Calculated properties

bare tetragonal SrTiO3(001), SrO-ended, ordered monolayer of the carboxylic acid C19H38O2 (R-COOH → RCOO* + H*, R = octadecyl, H* on a surface anion) by BEEF-vdW on rev-vdW-DF2 geometries (remark: not checked against measurements; a small difference, which magnifies errors) => differential reaction energy per molecule from 3.30 to 4.95 molecules/nm² (negative = favorable) -2.3 eV